First-principles data

Formula; System; Functional; Result
the third transition state in the aqueous cleavage of the Si-O bond of SiF3-OSi(OSiH3)3 (a cluster model of SiO2) by HF with H3O⁺; "3 further explicit waters, etchant at 1 mol/L, its parts already together, associative path; at this point: H transfer"; B3LYP-D4/C-PCM; "length of the Si–O bond to the leaving group 1.816 Å; imaginary frequency (absolute value) 434 1/cm"
otherwise hydrogen-terminated Si(110) surface; "band of the Si-Cl stretch of Cl bonded to Si (mixed with the motion of the slab's own bonds; one mode per cell) at the reacting site before the step Cl* + H* → HCl(g) (at two bonded surface atoms (Si-Cl and Ge-H)), cell covering 1.3 square nanometres"; rev-vdW-DF2; vibrational frequency in the harmonic approximation 487 1/cm